{"formula": "Mg1 Te3 Zn2", "sg": "Cc, monoclinic", "xc": "r2SCAN+rVV10", "electron effective mass mn* (density of states) [m_e]": 0.15, "effective density of states for electrons at room temperature [cm^-3]": 1.5e+18, "spacing of the two lowest CBs [eV]": 0.36, "hole effective mass mh* [m_e]": 0.62, "hole density-of-states effective mass [m_e]": 1.4, "effective density of states in the valence band at room temperature [cm^-3]": 4.3e+19}